DFT results

initially bare Co(0001), after adsorbing 6.3 Cl per nm², reaction Cl(g) → Cl(surface), 0.63 nm² cell; r²SCAN+rVV10 (remark: this method missed its lab check); mean energy of reaction for building up this coverage from zero: -3.97 eV
MoBr<sub>4</sub> on C<sub>2</sub>H<sub>5</sub>-precovered Mo(110) (3.6 C<sub>2</sub>H<sub>5</sub>/nm²), 1.12 nm² cell; r²SCAN+rVV10//rev-vdW-DF2 (remark: the same calculation in rev-vdW-DF2 missed its lab check on clean surfaces; an adsorbed state may be short-lived; it may split as it lands); E<sub>ads</sub> − E<sub>ads</sub>(clean surface), positive if weaker: 1.50 eV
polar orthorhombic (Pca21) Hf<sub>0.5</sub>Zr<sub>0.5</sub>O<sub>2</sub> with Sc on 3.12% of the cation sites and H on 1.56% of the anion sites, stress-free, one quasi-random Zr16Hf15ScO63H cell, single domain, axis 1 the long one and 3 along the polarization as counted from fluorite; LDA (remark: not checked against measurements); stiffness coefficient C11: 412 GPa; stiffness coefficient C22: 400 GPa; stiffness coefficient C33: 387 GPa; stiffness coefficient C23: 136 GPa; stiffness coefficient C13: 131 GPa; stiffness coefficient C12: 167 GPa
amorphous In-Zn oxide (In:Zn = 5:1), In atom (bonded to 5 O; 2.97 Å from the defect) at interstitial H (charge -1; as H on metal; nearest metals In at 1.8 Å, In at 2.2 Å, In at 2.8 Å, In at 3.0 Å and In at 3.3 Å); LAK on r²SCAN geometries (remark: such values missed their lab check, which had only other elements; a learned potential made the glass; the structure isn't a minimum in HSE06; usually not the lowest form at this charge); ¹¹⁵In NMR quadrupolar coupling parameter C_Q: 154 MHz
single S adatom on uncoated TiC(100); transition-state theory on r²SCAN+rVV10 (remark: this method missed its lab check on barriers); k<sub>hop</sub> per path along the easiest direction (T = 25 °C): 0.0082 s⁻¹; k<sub>hop</sub> per path along the easiest direction (T = 100 °C): 5.2 s⁻¹; k<sub>hop</sub> per path along the easiest direction (T = 250 °C): 7900 s⁻¹; k<sub>hop</sub> per path along the easiest direction (T = 400 °C): 460000 s⁻¹
a single Co adatom on Au(111) under 3% of biaxial compression; r²SCAN+rVV10; d<sub>TS</sub>(ad–Au), shortest, lowest-barrier hop: 2.48 Å; height above the topmost atom of the clean surface at the saddle point of the lowest-barrier hop: 1.80 Å; net Bader charge at the saddle point of the lowest-energy hopping path: 0.53 e; adatom spin moment magnitude (Hirshfeld) at the lowest-barrier hopping saddle point: 2.20 μB
hydroxylated bixbyite Y<sub>2</sub>O<sub>3</sub>(111) with 3.1 bridging OH/nm², reaction OH* + aniline → NHPh* + H2O (surface group's replacement), 1.94 nm² cell; ωB97M-V//r²SCAN+rVV10 (remark: not checked against measurements; a higher saddle may lie on the way; the path ends above the lowest product, and the step's own rise may be far lower; the product isn't quite the equation's); overall energy barrier including desorption (largest rise from any state to a later one): 2.19 eV
reaction OH* → H* + O* on Al-terminated D023-ZrAl<sub>3</sub>(110); rev-vdW-DF2 (remark: this method missed its lab check); activation energy (E<sub>a</sub>) relative to the adsorbed reactant state: 0.93 eV